Calculated properties

## W(110) (clean surface), surface W atom (bonded to 10 W, and to Al of the adsorbate; level with the adsorbate-free surface's top heavy atom) beside intact adsorbed AlMe2(OiPr), areal coverage of 0.88 per square nanometer
RPBE ΔSCF on r2SCAN+rVV10 geometries results
remark: its lab check passed, but had no case like this; at best metastable, as a reacted form is lower
W 4f7/2 core-level binding energy relative to EF (calibrated against one experimental peak): 31.03 eV
W 4f7/2 chemical shift referenced to the substrate's own W 4f7/2 line: -0.36 eV